{"formula": "Mn₆SiSnC₂", "sg": "P4/mmm", "xc": "rSCAN", "average DOS within approximately ±0.2 eV of the Fermi level [states/eV per atom]": 1.028, "spin polarization P close to the Fermi level [%]": -27.97, "largest local spin magnetic moment μ_spin [μ_B]": 2.511}
{"formula": "GeSi₃C₄", "sg": "Cm", "case": "(001) biaxial strain, ε = -2%", "xc": "GFN1-xTB (tight binding)", "average DOS within approximately ±0.2 eV of the Fermi level [states/eV per atom]": 0.168, "E_strain [meV per atom]": 9.086, "mean in-plane stress (negative in compression) [GPa]": -6.287}
{"formula": "AlGa₂NAs₂", "sg": "P3m1", "xc": "DFT (LDA)", "average DOS within approximately ±0.2 eV of the Fermi level [states/eV per atom]": 0.070, "VRH shear modulus G [GPa]": 41.86, "Young's modulus (Voigt–Reuss–Hill average) [GPa]": 109.1, "elastic stiffness constant C11 [GPa]": 142.3, "elastic stiffness constant C12 [GPa]": 72.01, "elastic stiffness constant C13 [GPa]": 51.25}
{"formula": "SnV₂Ge", "sg": "Pmmm", "case": "at p = 8 GPa", "xc": "DFT-PBEsol", "average DOS within approximately ±0.2 eV of the Fermi level [states/eV per atom]": 0.796, "⟨v_F⟩ [10⁵ m/s]": 3.731}
{"formula": "NbHfSr₂O₆", "sg": "P4/mmm", "case": "at p = 5 GPa", "xc": "revPBE", "average DOS within approximately ±0.2 eV of the Fermi level [states/eV per atom]": 0.222}
{"formula": "MoReSe₄", "case": "nanosheet", "xc": "DFT-PBE", "average DOS within approximately ±0.2 eV of the Fermi level [states/eV per atom]": 0.425}
{"formula": "MoWSe₆", "sg": "Amm2", "xc": "DFT-PBEsol", "average DOS within approximately ±0.2 eV of the Fermi level [states/eV per atom]": 0.550}
{"formula": "Sr2ZrRuO6", "sg": "I4/m", "xc": "WC", "average DOS within approximately ±0.2 eV of the Fermi level [states/eV per atom]": 0.275, "spin polarization P close to the Fermi level [%]": -97.14, "largest local spin magnetic moment μ_spin [μ_B]": 1.329}